K2Zn2AsSb (P-6m2) | PET-OMat-S (machine-learned potential) | formation energy per atom: -0.4 eV/atom
Mg2HgZn3Te6 (magnesium mercury zinc telluride) (#156) | optB88-vdW (remark: doubtful: it includes the strain energy of another functional's geometry) | formation energy per atom: -0.5 eV/atom
NaSbOCl4 (C2/m) | r2SCAN+D3(BJ) | formation energy per atom: -1.3 eV/atom
Bi3SbSe2Te4 (R3m) | HSE06+D3(BJ) | formation energy per atom: -0.3 eV/atom
PbZnSSe (#186) | r2SCAN-L (remark: doubtful: it includes the strain energy of another functional's geometry) | formation energy per atom: -0.7 eV/atom
HgPb2ICl3 (#8) | MACE-MPA-0 (machine-learned potential) (remark: doubtful: it relaxed to a cell whose proportions differ from the given one's by over 8%) | formation energy per atom: -1.0 eV/atom
intermetallic TiIn3 (#139) | PET-OMAD-S (machine-learned potential) | formation energy per atom: -0.1 eV/atom
Pb3TeO4I2 (Amm2) | HSE06 | formation energy per atom: -1.1 eV/atom
anti-CdI2-type tantalum hemicarbide | MACE-MPA-0 (machine-learned potential) | formation energy per atom: -0.6 eV/atom; vs experiment: formation enthalpy = -0.72 eV/atom (298.15 K)
Cs4Au2SbAs (Amm2) | PBEsol+D3(BJ) | formation energy per atom: -0.5 eV/atom
Y2Si3 (yttrium silicide) (#43) | rSCAN (remark: doubtful: it includes the strain energy of another functional's geometry) | formation energy per atom: -0.7 eV/atom
TaNbP2O10 (Amm2) | HSE06 | formation energy per atom: -2.4 eV/atom
SrAu5Zn (I-4m2) | PBEsol | formation energy per atom: -0.4 eV/atom
intermetallic Co9Ni2Ir (#189) | r2SCAN | formation energy per atom: 0.0 eV/atom
LaAuGaAl2 (Imm2) | mBEEF (remark: doubtful: it includes the strain energy of another functional's geometry) | formation energy per atom: -0.8 eV/atom
CaAl2SiSn (P3m1) | HSE06 | formation energy per atom: -0.3 eV/atom
InSn2Te3 (indium tin telluride) (#164) | PBEsol | formation energy per atom: -0.3 eV/atom
ε-Fe2N-type divanadium carbide | SOGGA11 | formation energy per atom: -0.7 eV/atom; vs experiment: V2C (phase not stated): formation enthalpy = -147.28 kJ/mol (298 K)
InAl3N3P (#6) | HSE06 (remark: doubtful: it includes the strain energy of another functional's geometry) | formation energy per atom: -0.8 eV/atom
Zr3Ti2NbN6 (zirconium titanium niobium nitride) (#12) | PBEsol | formation energy per atom: -1.8 eV/atom
Ag2HgPbS2Te2 (#42) | r2SCAN+SOC | formation energy per atom: -0.1 eV/atom
Na2CdSnS4 (sodium cadmium tin sulfide) (#82) | SCAN+rVV10 | formation energy per atom: -1.0 eV/atom
V6SnSb (vanadium tin antimonide) (#200) | WC (remark: doubtful: it includes the strain energy of another functional's geometry) | formation energy per atom: -0.1 eV/atom
intermetallic MoRh2 (#71) | r2SCAN | formation energy per atom: -0.2 eV/atom
BeHg4SSe4 (#160) | HSE06 | formation energy per atom: -0.3 eV/atom
intermetallic VSn (#139) | LDA | formation energy per atom: -0.1 eV/atom
ZrSnSe2Te2 (#12) | PBEsol | formation energy per atom: -0.6 eV/atom
TaNbCN (#25) | HSE06 (remark: doubtful: it includes the strain energy of another functional's geometry) | formation energy per atom: -0.8 eV/atom
LiAuP2 (lithium gold phosphide) (#12) | LDA (remark: doubtful: it includes the strain energy of another functional's geometry) | formation energy per atom: -0.3 eV/atom
intermetallic IrPt2Al3 (#65) | LDA (remark: doubtful: it includes the strain energy of another functional's geometry) | formation energy per atom: -0.9 eV/atom
intermetallic ZnYSn2 (#123) | HSE06 | formation energy per atom: -0.4 eV/atom
Sc3Tl2InTe6 (scandium thallium indium telluride) (#12) | BEEF-vdW | formation energy per atom: -0.9 eV/atom